Simulation summary

Formula; System; Method; Shortest bond from adsorbate Zr to surface Pd [Å]
TDMAZ adsorbed on the bare Pd(111) surface; adsorbed as the whole molecule, 0.95 per square nanometre; rev-vdW-DF2; 2.79